compound & space group & functional & energy at which direct absorption first reaches 1 per micrometre [eV] & computed onset energy in excess of the band gap E$_{g}$ [eV] & energy at which direct absorption first reaches 10 per micrometre [eV] & direct absorption coefficient at 589 nm [per μm] & ideal solar cell efficiency η (thickness L = 0.5 μm, direct absorption) [%] \\
\hline
Li2Co(CO3)2 & P21/c & r2SCAN+U shifted to the HSE06 gap & 5.88 & 1.01 & 6.16 & 0.00 & 0.0 \\
CsGa3(SeO3)2F6 & P63mc & r2SCAN shifted to the HSE06 gap & 7.04 & 0.07 & 7.09 & 0.00 & 0.0 \\